{"compound": "trigonal gallium scandium aluminum nitride (Ga3Sc2AlN6)", "space_group": "P31m", "method": "PBE", "remark": "doubtful", "hole mass (harmonic mean over directions) [m_e]": 3.402}